DFT results

When trigonal lithium manganese gallium fluoride LiMnGaF₆ (space group P3̄1c) is calculated with r2SCAN+U shifted to the HSE06 gap, the threshold energy for direct absorption of 1 per micrometer is 6.58 eV, the calculated E_onset − Eg is 0.97 eV, the threshold energy for direct absorption of 10 per micrometer is 8.66 eV, the direct contribution to the absorption coefficient at 589 nm is 0.00 per μm and the maximum theoretical PV efficiency for a 0.5-micrometer-thick absorber (direct absorption only) is 0.0 %.

When monoclinic Sc₃HfZr intermetallic (space group C2/m) is calculated with r2SCAN meta-GGA, the ε2^inter(3 eV) is 13 and the ε2^inter(5 eV) is 5.8.

We ran r2SCAN meta-GGA on monoclinic sodium copper fluoride NaCu₂F₈ (space group C2/m) and found that its E_form is -1.7 eV/atom.

When Ca9Mn2N8 (space group Cm) is calculated with r2SCAN meta-GGA, the E_form is -0.9 eV/atom.

When orthorhombic PtSc₄GeO (space group Cmcm) is calculated with r2SCAN meta-GGA, the occupation n_3d per Sc atom is 1.8, the EF-referenced center of mass of the occupied Sc 3d partial DOS is -2.34 eV, the occupation n_5d per Pt atom is 9.0, the EF-referenced center of mass of the occupied Pt 5d partial DOS is -3.61 eV, the occupation n_4s per Ge atom is 1.4 and the EF-referenced center of mass of the occupied Ge 4s partial DOS is -8.84 eV.

We ran r2SCAN meta-GGA on tetragonal ScW₂Mo₃ intermetallic (space group P4/mmm) and found that its ratio of absorption cross-section to particle volume for a small sphere suspended in water at wavelengths of 400 to 700 nm is 11 μm²/μm³ and its ratio of absorption cross-section to particle volume for a small sphere suspended in water at wavelengths of 700 to 1350 nm is 3.2 μm²/μm³.

When B-type Tm₂O₃ is calculated with r2SCAN meta-GGA, the energy offset between the first and second valence bands is 0.01 eV.

When orthorhombic calcium tantalum nitride CaTa₄N₆ (space group Cmcm) is calculated with r2SCAN meta-GGA, the real part ε1 of the complex permittivity for 633 nm light is -0.23 and the absorptive part ε2 of the complex permittivity for 633 nm light is 22.